Simulation summary

* rhombohedral Sb2Te3 (R-3m): r²SCAN+rVV10 with HSE06 band edges p-type pinning energy E_pin(p) − E_VBM -0.53 eV, n-type doping limit (E_CBM − EF) 0.21 eV
* Ba2YTaO6 (I4/m): r²SCAN with HSE06 band edges p-type pinning energy E_pin(p) − E_VBM 1.16 eV, n-type doping limit (E_CBM − EF) 0.14 eV